Computed values

1. a-ZrO2, reaction Zr-O + H2 → Zr-H + H-O of one molecule with one Zr-O bond, at one 2.02 Å bond picked as typical, with the attacked Zr bonded to 7 O, and the leaving O to 3 Zr at angles of 107° and 145° to the bond, in the product: r2SCAN+rVV10 (remark: a learned potential made the glass; other bonds change too; the attacked bond doesn't fully break) net Bader charge of the zirconium atom under attack 2.62 e, AIM charge on the departing oxygen atom -1.33 e, Bader charge q of the attacking H from the incoming molecule -0.57 e, Bader charge of the transferred hydrogen 0.64 e
2. a-Zr2Al2O7, reaction Zr-O + H2O → Zr-OH + H-O of one molecule with one Zr-O bond, at one 2.28 Å bond picked as typical, with the attacked Zr bonded to 8 O, and the leaving O to 2 Al and 2 Zr at angles of 99°, 102° and 135° to the bond, in the product: r2SCAN+rVV10 (remark: a learned potential made the glass; other bonds change too; the attacked bond doesn't fully break) net Bader charge of the zirconium atom under attack 2.66 e, AIM charge on the departing oxygen atom -1.44 e, QTAIM charge of the molecule's O atom -1.36 e, Bader charge of the transferred hydrogen 0.62 e
3. a-ZrSiO4, reaction Zr-O + H2O → Zr-OH + H-O of one molecule with one Zr-O bond, at one 2.23 Å bond picked as typical, with the attacked Zr bonded to 7 O, and the leaving O to 4 Zr at angles of 97°, 109° and 140° to the bond, in the product: r2SCAN+rVV10 (remark: a learned potential made the glass; other bonds change too; the attacked bond doesn't fully break) net Bader charge of the zirconium atom under attack 2.72 e, AIM charge on the departing oxygen atom -1.31 e, QTAIM charge of the molecule's O atom -1.30 e, Bader charge of the transferred hydrogen 0.59 e